Ga₂BP₃ in #156 by GW (G₀W₀@PBE) => calculated VBM–CBM gap 1.52 eV
TaP in #187, (11-20) biaxial strain, ε = -2.25% by PET-OMat-S (machine-learned potential) => mean atomic volume 15.6 Å3/atom